Cu$_{8}$PtNi (space group P4/m) by EAM (force field) → volume 11.6 Å3/atom
Sn$_{2}$CaSb (space group P4/mmm) by SOGGA → softest optical mode frequency at q = 0 (negative if unstable) 66.36 cm-1
SnIrHfLi (space group F-43m) by DFT (r2SCAN) → harmonic mean of the directional hole effective masses 0.621 m_0
Cr2CuRuNi2Ga2 (space group C222) by LDA+SOC (remark: not the ground state) → net spin moment 0.46 Bohr magnetons per atom
Ag2CdSnS4 (space group Pm), +1.5% uniaxial strain along [100] by DFT (r2SCAN) → strain energy 0.935 meV/atom, axial stress under uniaxial loading (tensile positive) 0.810 GPa
Al$_{3}$FeMn$_{2}$ (space group P4/mmm), [001], [110] shear strain component = +6.75% by SevenNet-0 (machine-learned potential) → softest optical mode frequency at q = 0 (negative if unstable) 122.3 cm-1
WTiS$_{2}$Te$_{2}$ (space group P3m1) by rVV10 → volume 23.1 Å3/atom
BiAs$_{3}$S$_{2}$Te$_{4}$ (space group R3m), cell parameters taken from BiSb$_{3}$S$_{2}$Te$_{4}$ by HISS → calculated minimum vertical band gap 0.719 eV
NbRhGe (space group F-43m), +0.5% uniaxial strain along [110] by MS0 → strain energy 0.279 meV/atom, axial stress under uniaxial loading (tensile positive) 1.051 GPa
magnesium germanium diarsenide (MgGeAs$_{2}$) (space group Pna2$_{1}$) by DFT (PBEsol) → CBM effective mass 0.08 m_0
MnNiP4 (space group P2/m) by DFT (r2SCAN) → volume 13.1 Å3/atom
Pd$_{4}$BaO$_{8}$ (space group R-3m) by hybrid DFT (HSE06) (remark: doubtful: it includes the strain energy of another functional's geometry) → enthalpy of formation -0.61 eV/atom